First-principles data

We ran r²SCAN on EuC<sub>2</sub> (I4/mmm) and found that its contribution of {001} to the surface area of the equilibrium crystal shape (ECS) is 26.6 %.